Calculated properties

With RPA on RPBE's orbitals, for r2SCAN+rVV10's lowest face, we obtain for VTc2Sb (space group Fm-3m) a surface energy by the RPA of 2.14 J/m². Calculations on Cu<sub>2</sub>BeSiTe<sub>4</sub> (space group Pc) with r2SCAN+rVV10 yield a formation energy of -0.19 eV per atom.